Calculated properties

Task: estimate the r²SCAN result for tetragonal Hf-Pt-Zn compound HfPt2Zn [I4/mmm].
Answer: absorption of a small sphere in water (400 to 700 nm) 11 μm²/μm³ and absorption of a small sphere in water (700 to 1350 nm) 4.1 μm²/μm³

Task: estimate the r²SCAN result for cubic Y-Ni-Pd-In compound YNiPdIn [F-43m].
Answer: absorption of a small sphere in water (400 to 700 nm) 33 μm²/μm³ and absorption of a small sphere in water (700 to 1350 nm) 5.9 μm²/μm³

Q: What does r²SCAN give for hexagonal Pd-Au-Al compound Pd5AuAl3 [P6_3/mcm]?
A: The absorption of a small sphere in water (400 to 700 nm) is 28 μm²/μm³ and the absorption of a small sphere in water (700 to 1350 nm) is 3.6 μm²/μm³.

Q: What does r²SCAN give for monoclinic Ag-Zn-Ga compound Ag2ZnGa8 [C2/m]?
A: The absorption of a small sphere in water (400 to 700 nm) is 7.6 μm²/μm³ and the absorption of a small sphere in water (700 to 1350 nm) is 2.6 μm²/μm³.

Task: estimate the r²SCAN result for tetragonal Sc-Ag-Au compound Sc4AgAu5 [P4/mmm].
Answer: absorption of a small sphere in water (400 to 700 nm) 23 μm²/μm³ and absorption of a small sphere in water (700 to 1350 nm) 8.5 μm²/μm³

Q: What does r²SCAN give for tetragonal Zr-Co-Zn compound Zr2CoZn [P4/mmm]?
A: The absorption of a small sphere in water (400 to 700 nm) is 13 μm²/μm³ and the absorption of a small sphere in water (700 to 1350 nm) is 5.3 μm²/μm³.

Q: What does r²SCAN give for hexagonal Fe3GaAs (iron gallium arsenide) [P-6m2]?
A: The absorption of a small sphere in water (400 to 700 nm) is 17 μm²/μm³ and the absorption of a small sphere in water (700 to 1350 nm) is 5.2 μm²/μm³.

Q: What does r²SCAN give for monoclinic Ti-Ta-Mo compound TiTa3Mo [Cm]?
A: The absorption of a small sphere in water (400 to 700 nm) is 14 μm²/μm³ and the absorption of a small sphere in water (700 to 1350 nm) is 4.3 μm²/μm³.

Task: estimate the r²SCAN result for orthorhombic HoIrSi (holmium iridium silicide) [Pnma].
Answer: absorption of a small sphere in water (400 to 700 nm) 12 μm²/μm³ and absorption of a small sphere in water (700 to 1350 nm) 5.5 μm²/μm³

Task: estimate the r2SCAN+rVV10 result for trigonal BaLaPt2Sb2 (barium lanthanum platinum antimonide) [P-3m1].
Answer: absorption of a small sphere in water (400 to 700 nm) 19 μm²/μm³ and absorption of a small sphere in water (700 to 1350 nm) 6.9 μm²/μm³

Task: estimate the r²SCAN result for Y2PtAgAl4 [Amm2].
Answer: absorption of a small sphere in water (400 to 700 nm) 15 μm²/μm³ and absorption of a small sphere in water (700 to 1350 nm) 4.3 μm²/μm³

Q: What does r2SCAN+rVV10 give for CaLa2BiN [P4/mmm]?
A: The absorption of a small sphere in water (400 to 700 nm) is 13 μm²/μm³ and the absorption of a small sphere in water (700 to 1350 nm) is 17 μm²/μm³.

Q: What does r²SCAN give for orthorhombic Y-Ru-Zn compound Y3Ru2Zn9 [Immm]?
A: The absorption of a small sphere in water (400 to 700 nm) is 21 μm²/μm³ and the absorption of a small sphere in water (700 to 1350 nm) is 4.4 μm²/μm³.

Q: What does r²SCAN give for hexagonal Mn4AuGaC2 (manganese gold gallium carbide) [P-6m2]?
A: The absorption of a small sphere in water (400 to 700 nm) is 14 μm²/μm³ and the absorption of a small sphere in water (700 to 1350 nm) is 4.2 μm²/μm³.

Q: What does r2SCAN+rVV10 give for monoclinic BHf4Te5 [C2/m]?
A: The absorption of a small sphere in water (400 to 700 nm) is 15 μm²/μm³ and the absorption of a small sphere in water (700 to 1350 nm) is 6.8 μm²/μm³.

Task: estimate the r²SCAN result for orthorhombic Sr-Mg-Zn compound Sr3Mg9Zn2 [Immm].
Answer: absorption of a small sphere in water (400 to 700 nm) 22 μm²/μm³ and absorption of a small sphere in water (700 to 1350 nm) 3.8 μm²/μm³

Q: What does r²SCAN give for orthorhombic Ir-Cu-Al compound IrCuAl2 [Cmme]?
A: The absorption of a small sphere in water (400 to 700 nm) is 8.9 μm²/μm³ and the absorption of a small sphere in water (700 to 1350 nm) is 1.6 μm²/μm³.

Task: estimate the r²SCAN result for hexagonal MoB2 (molybdenum boride) [P6_3/mmc].
Answer: absorption of a small sphere in water (400 to 700 nm) 13 μm²/μm³ and absorption of a small sphere in water (700 to 1350 nm) 5.7 μm²/μm³

Task: estimate the r²SCAN result for monoclinic Ca3Ge3Si [C2/m].
Answer: absorption of a small sphere in water (400 to 700 nm) 13 μm²/μm³ and absorption of a small sphere in water (700 to 1350 nm) 5.7 μm²/μm³

Task: estimate the r²SCAN result for MgTi5Ir6 [Immm].
Answer: absorption of a small sphere in water (400 to 700 nm) 8.4 μm²/μm³ and absorption of a small sphere in water (700 to 1350 nm) 4.1 μm²/μm³

Task: estimate the r²SCAN result for orthorhombic Ca-Mg-Pd compound CaMgPd [Pnma].
Answer: absorption of a small sphere in water (400 to 700 nm) 31 μm²/μm³ and absorption of a small sphere in water (700 to 1350 nm) 4.6 μm²/μm³

Q: What does r²SCAN give for Y2ScAl6 [P6/mmm]?
A: The absorption of a small sphere in water (400 to 700 nm) is 12 μm²/μm³ and the absorption of a small sphere in water (700 to 1350 nm) is 5.1 μm²/μm³.

Task: estimate the r²SCAN result for tetragonal Y-Nb-Ir compound YNb2Ir2 [I4/mmm].
Answer: absorption of a small sphere in water (400 to 700 nm) 12 μm²/μm³ and absorption of a small sphere in water (700 to 1350 nm) 6.7 μm²/μm³

Q: What does r²SCAN give for trigonal Al2CNZr4 [P-3m1]?
A: The absorption of a small sphere in water (400 to 700 nm) is 15 μm²/μm³ and the absorption of a small sphere in water (700 to 1350 nm) is 5.9 μm²/μm³.